We ran HSE06+D3(BJ) on CdSbI (P2<sub>1</sub>/m) and found that its calculated band gap is 0.6 eV.